Computed values

formula; space group; theory; result
AuSb4; P2_1/c; r2SCAN+rVV10; "interband part of Im ε(ω) at a photon energy of 3 eV 21; interband part of Im ε(ω) at a photon energy of 5 eV 5.9"
Na3FeSiO4(CO3); P21/m; HSE; computed Eg 4.06 eV
tricalcium silicate (Ca3SiO5); P6_3mc; r²SCAN; "electron DOS effective mass 0.50 mₑ; CB effective density of states at 300 K 8.9e+18 per cm³; ΔE to next CB 1.35 eV; mh 1.8 mₑ; density-of-states mass md* for holes 9.1 mₑ; effective valence band density of states (300 K) 6.8e+20 per cm³"
Sr2CaSiO; P4/mmm; r²SCAN; "Si 3p electron count per atom (filled states) 4.4; occupied Si 3p band centre relative to EF -1.54 eV; O 2p electron count per atom (filled states) 5.4; occupied O 2p band centre relative to EF -4.94 eV"
YZrCu4; P4/mmm; r²SCAN; "main component Vzz of the EFG tensor at Y -0.61 ×10²¹ V/m²; η of the EFG at Y 0.00; main component Vzz of the EFG tensor at Zr 3.32 ×10²¹ V/m²; η of the EFG at Zr 0.00; magnitude of e²qQ/h at the Zr site 14.1 MHz; highest nuclear quadrupole resonance frequency of zirconium 4.24 MHz"
La4MgPd; F-43m; r²SCAN; K0 40 GPa
ZrAu5; C2/m; r²SCAN; "lightness in the CIE L*a*b* color space 73; a* (CIELAB colour) 3; b* value -2; CIE 1976 a,b chroma 3"
C15H19AuClN3O; P-1; r2SCAN+rVV10; "nearest-neighbour H–O distance 0.98 angstrom; nearest-neighbour H–C distance 1.08 angstrom; nearest-neighbour N–C distance 1.31 angstrom; smallest carbon–carbon separation d_min 1.39 angstrom; nearest-neighbour Au–C distance 1.97 angstrom; nearest-neighbour Au–Cl distance 2.29 angstrom"
LiUSn2S5; Cmc2_1; r2SCAN+rVV10; "⟨V_Bader⟩(Li) 3.7 Å3; ⟨V_Bader⟩(U) 18.4 Å3; ⟨V_Bader⟩(Sn) 24.5 Å3; ⟨V_Bader⟩(S) 29.3 Å3"
La2Pt3Si; Pmm2; r²SCAN; "⟨V_Bader⟩(La) 20.7 Å3; ⟨V_Bader⟩(Pt) 25.7 Å3; ⟨V_Bader⟩(Si) 15.8 Å3"
ScZr2Zn; P4mm; r²SCAN; "Js 0.071 T; electron spin polarisation at εF -13 %"
C14H10CoN8O2; C2/m; r2SCAN+rVV10; crystal density 1.64 g/cm3